compound; symmetry; case; theory; remark; result
wurtzite BeO; P63mc; Ce on Be's site; DFT-HSE06; -; "shortest Ce–O separation, defect charge -1 2.19 Å; Ce dopant offset from the lattice site at q = -1 0.24 Å; shortest Ce–O separation, defect charge -2 2.17 Å; Ce dopant offset from the lattice site at q = -2 0.36 Å; shortest Ce–O separation, defect charge -3 2.18 Å; Ce dopant offset from the lattice site at q = -3 0.36 Å"
tetragonal strontium titanate; -; technetium replacing titanium, charge +1, spin 1, about C1 symmetry, nucleus: O with 1 Tc at 1.89 Å, 1 Ti at 2.09 Å and 2 Sr at 2.70 to 2.72 Å, 1.89 Å from the atom with the most spin, mean of 2 alike; DFT-HSE06; some of the distortion may be the host's own; "a_iso(¹⁷O) -1.41 MHz; electron–nuclear dipolar coupling constant T for ¹⁷O (A∥ = A_iso + 2T) -7.84 MHz; ¹⁷O nuclear quadrupole coupling e²Qq/h 2.58 MHz; η_EFG 0.72; integrated spin magnetization in the atom's Voronoi volume 0.070 electrons; s-orbital spin population in the atom's PAW sphere 0.001 electrons"
β-Si3N4(10-10), initially bare, with 2 N replaced by 3 O at 6.0 per nm²; -; recoil ejection of SiO3 from the surface, whole-group outward normal kick of SiO3 (shared ligands counted), surface bonds 1 Si-O + 3 O-Si, Si depth 2.42 Å below the highest atom, 1.32 nm² cell at 0 K; HSE06 on r²SCAN geometries; not checked against measurements; single-point removal energy of neutral SiO3 with no geometry optimization 21.36 eV
cubic diamond (carbon); -; defect pair of substitutional aluminum and substitutional beryllium, charge +1, spin 1, about C3v symmetry, nucleus: C with 4 C at 1.50 to 1.55 Å, 1.5 Å from the atom with the most spin, mean of 3 alike; DFT-HSE06; -; "isotropic ¹³C hyperfine coupling constant -6.23 MHz; anisotropic ¹³C HFC A_aniso (A∥ = A_iso + 2A_aniso) 0.85 MHz; integrated spin magnetization in the atom's Voronoi volume 0.002 electrons; s-orbital spin population in the atom's PAW sphere -0.002 electrons; net p-electron spin within the atom's projector augmented-wave sphere -0.001 electrons"
Sr/W co-doped orthorhombic Pbcn HfO2 with 6.25% Sr and 6.25% W on the cation sites; -; unstressed, disorder represented by a single Hf28Sr2W2O64 quasirandom cell; HSE06 on r²SCAN+rVV10 geometries; not checked against measurements; "HOMO energy relative to the polar Pca2_1 phase, anion-aligned -0.22 eV; ΔE_CBM vs polar Pca21 phase (anion alignment) 0.23 eV"
amorphous Ga-Zn oxide (Ga:Zn = 2:1); -; "O atom (bonded to 2 Ga and 1 Zn; 3.32 Å from the defect) at interstitial H (charge -1; as H on metal; nearest metals Ga at 1.6 Å, Zn at 1.8 Å, Ga at 3.0 Å, Ga at 3.1 Å and Ga at 3.2 Å)"; DFT-r2SCAN; "such values missed their lab check; a learned potential made the glass; usually not the lowest form at this charge; includes a lasting rearrangement of the glass"; "oxygen-17 quadrupolar coupling C_Q 4.57 MHz; quadrupolar asymmetry 0.69"
sapphire (alumina); -; defect pair of carbon replacing aluminum and fluorine replacing oxygen, charge +3, spin 1/2, about C1 symmetry, nucleus: F with 2 Al at 1.86 to 1.87 Å, part of the defect, 2.78 Å from the atom with the most spin; PBEsol on HSE06 geometries; in a test radical the isotropic part was over 25% off the all-electron value; "isotropic part of the fluorine-19 hyperfine coupling -7.82 MHz; anisotropic hf coupling A_aniso of ¹⁹F (A∥ = A_iso + 2A_aniso) 1.74 MHz"
Pt(CH3)2(CO)2/H2O thermal ALD process for Pt on Pt(111); -; doses: 10 Pa for 2 s then 100 Pa for 10 s, with 5 s purges; a mean-field microkinetic model on optB88-vdW//rev-vdW-DF2 (worse than guessing on published processes); "this model missed its lab check; the model has no sink for the precursor's carbon, so any that stays limits growth; saturation is unsure, as dense layers rebuild the surface"; onset temperature of the ALD window in a scan from 50 to 400 °C 350 °C
aluminum nitride; -; iron replacing aluminum, -1 charge state, spin-2, near-Cs symmetry; r²SCAN on HSE06 geometries; -; "total spin population on the Al atoms 0.09 electrons; total spin population on the Fe atoms 3.52 electrons; total spin population on the N atoms 0.39 electrons"
HCOO adsorbed on Ir(211) precovered with 1.6 acac per nm²; -; 1.82 nm² cell, acac: acetylacetonate; rev-vdW-DF2; "the layer rearranges into a lower form than its reference; the search may have missed a lower arrangement of the layer"; "d_min(O–Ir), adsorbate O to surface Ir 2.08 Å; O–C bond distance in the adsorbate 1.27 Å; C–H bond distance in the adsorbate 1.10 Å"
initially clean Nb(110) after adsorption of 3.3 H atoms per nm²; -; reaction H(g) → H(surface), A = 0.92 nm² per surface cell; RPBE//r²SCAN+rVV10; r2SCAN+rVV10 missed its lab check; ΔEr averaged over coverage from 0 to this value -3.12 eV
OH/H-terminated Si(100)-(2×1) (one of each per dimer, all OH on the same side of the dimer row); -; "reaction O-H* + O-Sn(NMe2)3* → (O)2Sn(NMe2)2* + HNMe2 (later ligand exchange; following O-H* + Sn(NMe2)4 → O-Sn(NMe2)3* + HNMe2; the grafted Sn is bonded to one O of the surface), lateral cell size 1.18 nm²"; r²SCAN+rVV10; "this method missed its lab check on barriers; may be largely strain"; "activation energy 0.33 eV; backward activation energy from the adsorbed product complex 0.60 eV; effective barrier with desorption included (largest climb from any state to a later one along the reaction path) 0.64 eV"
cubic gallium arsenide; F-43m, cubic; manganese on the gallium sublattice at the Ga core of an undissociated 60° perfect dislocation, Burgers vector 1/2⟨110⟩, line along ⟨110⟩, glide plane (111), core structure: glide set, with a 5/7 ring and a single period, one defect per 16.0 Å of line; HSE06 on r²SCAN geometries; "the same calculation in r2SCAN missed its lab check in Si; includes the potential of a charged line, which depends on the cell"; "segregation energy to the dislocation with EF at VBM + 0.17 eV, sign chosen so that positive means attraction 0.64 eV; segregation energy to the dislocation with EF at VBM + 1.08 eV, sign chosen so that positive means attraction 0.64 eV"
reaction Ru(CH3)Cp(CO)2* → Ru(CH3)(CO)2* + (Cp)* on Ru(0001) precovered with 7.5 CO per nm²; -; lateral cell area: 1.59 nm²; harmonic transition-state theory on optB88-vdW//rev-vdW-DF2; "the same calculation in rev-vdW-DF2 missed its lab check on clean surfaces' barriers; the barrier may be too high, as the path starts above the reactants' lowest state; the path may rise further; only an estimate, as no saddle converged; may be too fast, as any rise to the separated fragments isn't counted"; "log10 of the forward rate constant in s⁻¹ at 200 °C 0.1; log10 of the forward rate constant in s⁻¹ at 300 °C 2.4; log10 of the forward rate constant in s⁻¹ at 400 °C 4.0; base-10 logarithm of the reaction probability per incident gas molecule at 300 °C, if not blocked by the layer 0.0"
atomic N on the stepped Rh(211) surface; -; 1.4 N atoms/nm², most stable site; rev-vdW-DF2; -; "N z-coordinate relative to the top atoms of the clean slab (positive towards vacuum) 0.74 Å; shortest d(N–Rh) 1.88 Å; Bader charge on N -0.68 e"
ordered Hf0.5Zr0.5O2; Pc, monoclinic; defect pair of carbon replacing oxygen and lanthanum replacing zirconium, polar orthorhombic phase, Hf and Zr in alternate (001) planes, charge +1, on the O site with 2 Hf at 2.13 to 2.25 Å and 2 Zr at 2.13 to 2.26 Å, atom: Hf with 6 O at 2.04 to 2.18 Å and 1 C at 2.38 Å, 2.4 Å from the defect; PBEsol ΔSCF on r²SCAN geometries; "such values missed their lab check, which had only other elements; the frozen core may make Hf's shifts 10 to 20% too large"; Hf 4f core-level shift relative to the perfect crystal -0.33 eV
Co diffusion along the Σ9 (114)[1-10] symmetric tilt grain boundary in fcc Cu; -; -; DFT-r2SCAN; this method missed its lab check; "Em(Co_Cu–V_Cu) along [1-10] 0.61 eV; Em(Co_Cu–V_Cu) along [22-1] 0.71 eV; barrier to cobalt migration by an interstitial or interstitialcy mechanism along [1-10] 0.53 eV; barrier to cobalt migration by an interstitial or interstitialcy mechanism along [22-1] 0.63 eV"
amorphous oxide of In and Ga in the atomic ratio 1:5; -; "In atom (with a share of the trapped electrons; neighbours O at 2.14, 2.22, 2.23 and 2.31 Å; nearest metal Ga at 2.74 Å; 2.18 Å from the defect) at an O vacancy (charge 0; the missing O was bonded to 1 In and 2 Ga; nearest metals Ga at 1.6 Å, Ga at 2.1 Å, In at 2.2 Å, Ga at 3.0 Å and Ga at 3.3 Å)"; r²SCAN ΔSCF; "not checked against measurements; a learned potential made the glass"; ΔBE(In 3d) relative to the In mean in the defect-free film -0.24 eV
magnesium oxide; -; interstitial zinc atom, uncharged; DFT-HSE06; -; "on-site spring constant k_min of zinc in the most compliant direction 11.7 eV/Å²; on-site force constant of Zn along the intermediate principal axis 11.7 eV/Å²; on-site force constant of Zn along the stiffest direction 24.3 eV/Å²"
polar orthorhombic hafnium oxide; Pca21, orthorhombic; defect pair of lanthanum replacing hafnium and an oxygen vacancy, lowest-energy configuration for each charge state; DFT-HSE06; "the supercell may bias an open shell's anisotropy; not checked against measurements"; "formation energy sensitivity to equibiaxial tensile strain in the (001) plane for the defect with charge 0, ∂E_form/∂ε -151 meV/%; strain derivative of the defect formation energy under uniaxial tension along [100], charge state 0 -52 meV/%"
polar orthorhombic (Pca21) HfO2 with Sn on 6.25% of the cation sites; -; (111) film at 0% biaxial strain, one quasi-random Hf30Sn2O64 cell, uniform polarization reversal with oxygen crossing the cation planes, through Pbcm; HSE06 on r²SCAN+rVV10 geometries; -; theoretical electronic band gap (at the transition state) 5.44 eV
anatase titanium dioxide; I41/amd, tetragonal; diffusion of interstitial silver, path: the lowest for long-range travel, charge +1; DFT-HSE06; not checked against measurements; "lowest principal value of the elastic dipole difference, saddle point minus orientation-averaged ground state (positive = expansive) -6.4 eV; intermediate principal value of the saddle-point elastic dipole tensor relative to the orientation-averaged ground state (positive = expansive) 8.2 eV; largest principal value of the saddle-point elastic dipole tensor relative to the orientationally averaged ground-state dipole tensor (positive for lattice expansion) 14.4 eV"
amorphous oxide with a metal composition of In:Ga:Zn = 3:1:1; -; O atom (neighbours Ga at 1.87 Å (which has 5 O), In at 2.03 Å (5 O), In at 2.03 Å (6 O)), quenched, defect-free, sample ID 7, 1 eV broadening applied, energy calibrant: measured ZnO peak; r²SCAN with a full core hole; "such values missed their lab check; a learned potential made the glass"; "O K-edge absorption onset at a cross section of 0.25 Mb 531.68 eV; absorption-weighted mean photon energy ⟨E⟩ at the O K edge from 528 to 548 eV 538.90 eV; energy of the 1st of 5 peaks in the oxygen K-edge X-ray absorption spectrum 533.3 eV; O K-edge absorption peak energy (2nd of 5 peaks) 537.2 eV; O K-edge absorption peak energy (3rd of 5 peaks) 540.2 eV; oxygen K-edge absorption peak energy (4th of 5 peaks) 543.2 eV"
As-terminated In0.5Ga0.5As(001)/Al2O3 heterostructure; -; "As atom (bonded to 1 Ga at 2.45 Å, 1 Al at 2.66 Å and 1 In at 2.67 Å; 1.6 Å from the defect's centre; 0.7 Å into the In0.5Ga0.5As from the interface) at an As dangling bond (backed by one Al, one Ga and one In) with added F (charge -1; spin moment 1 μB; 0.3 Å into the In0.5Ga0.5As from the interface) in a stack"; PBEsol ΔSCF on HSE06 geometries; "atoms' shifts narrowly missed their lab check; one small model of the interface; the alloy is an ordered stand-in; the mean of any spin-split line; the passivant doesn't stay bonded at the defect; the defect has rebonded away from its first site"; As 3d XPS peak shift towards higher binding energy from the mean peak position inside defect-free In0.5Ga0.5As -0.68 eV
cubic nickel disilicide; Fm-3m, cubic; interstitial osmium atom; PBEsol on r²SCAN geometries; "not checked against measurements; it pushes an atom of Ni off its site"; Os defect formation energy (reference: elemental bulk Os) 0.61 eV
rutile tin dioxide; -; nickel replacing tin, lowest-energy configuration for each charge state; DFT-HSE06; "the spin is unsure; the supercell may bias an open shell's anisotropy; not checked against measurements"; "variation in defect formation energy with Fermi level at the top of the valence band, charge state -1, isotropic volume change of -1.5% -90 meV; variation in defect formation energy with Fermi level at the top of the valence band, charge state -1, isotropic volume change of +1.5% 81 meV; E_form(ε_biax = -2%) − E_form(ε_biax = 0), (001) plane, q = -1, EF = EV -137 meV; E_form(ε_biax = +2%) − E_form(ε_biax = 0), (001) plane, q = -1, EF = EV 92 meV; ΔE^f (q = -1, EF = Ev, σ ∥ [100], ε = -1%) -10 meV; ΔE^f (q = -1, EF = Ev, σ ∥ [100], ε = +1%) 14 meV"
amorphous oxide of Ga and Zn in the atomic ratio 1:5; -; "O atom (bonded to 4 Zn; 2.66 Å from the defect) at an O vacancy (charge +2; the missing O was bonded to 4 Zn; nearest metals Zn at 2.1 Å, Zn at 2.4 Å, Zn at 2.6 Å, Zn at 3.0 Å and Ga at 3.2 Å)"; DFT-r2SCAN; "such values missed their lab check; a learned potential made the glass; includes a lasting rearrangement of the glass"; "oxygen-17 quadrupolar coupling C_Q -1.31 MHz; quadrupolar asymmetry 0.28"
clean AlAs(001)-c(4×4)β; -; reaction H2S(g) → SH* + H* (dissociative adsorption) at the two atoms of one dimer (bare As and bare As), the dimer is the middle one of its block, 1.28 nm² cell; rev-vdW-DF2//r²SCAN+rVV10; r2SCAN+rVV10 missed its lab check on barriers; "ΔE‡ relative to the adsorbed reactants 1.21 eV; TS energy relative to isolated reactants 1.01 eV; activation barrier for the reverse reaction 0.24 eV; overall barrier height, max(Ej − Ei) over all states i and later states j 1.21 eV"
O interstitial near where Al2O3 meets the (0001) face of Al0.25Ga0.75N; -; 0.9 Å into the amorphous Al2O3 from interface 1, the Ga face, (0001), of Al0.25Ga0.75N against Al2O3, bonded to 3 Al at charge +1, bonded to 3 Al at charge -2; DFT-HSE06; "one site in one model; the glass itself may hold the carrier; the defect moves or rebonds away from this site; its depth differs with its charge; this method missed its lab check"; "defect level above the Al0.25Ga0.75N VBM for a change of charge from +1 to 0 with atoms frozen in the initial-state geometry 1.56 eV; E_rel (q: +1 → 0, after the vertical transition) 1.15 eV; configuration coordinate displacement ΔQ for the +1/0 transition 2.5 amu^½ Å"
rocksalt MgO with 2 Sc_Mg and 2 N_O per 16 f.u.; -; lowest arrangement found, stress-free, space group Fmmm, pseudocubic axes a ≤ b ≤ c; DFT-PBEsol; the same calculation in PBEsol on the r2SCAN+rVV10 structure missed its lab check; "electronic contribution to the permittivity along a 3.58; ε∞ along b 3.77; clamped-ion dielectric constant in the c direction 3.77"
bare (110)-oriented molybdenum surface; -; "C atom (bonded to H, 2 C and Hf; one of 7 alike) of intact adsorbed Hf(MeCp)2Me(OMe), surface concentration Γ = 0.65 nm⁻²"; r²SCAN on r²SCAN+rVV10 geometries; "partly dissociated, with a bond stretched by over 18%; at best metastable, as a reacted form is lower"; "Bader effective charge of carbon in the ground state -0.20 e; q_Bader(C) with the core hole (hole charge included) -1.32 e; screening electrons gained by the adsorbate with the core hole (Bader count, which overstates charge transfer) 0.80; CLS_max − CLS_min for C 1s over like atoms (initial state) 0.29 eV"
S adsorbed on clean ZrN(100), coverage 14.3 nm⁻²; -; A = 0.84 nm² per surface cell; r²SCAN+rVV10; "a rebuilt layer, which a real surface needn't reach; from a provisional projection; its electronic state is in doubt; the slab may be too thin"; "avg. ICOHP (Zr–N back bonds, intact), before modification, surface Zr binding 1 added S -3.18 eV; ICOHP_avg,after of retained Zr–N back bonds for surface Zr coordinated by 1 added S -3.98 eV"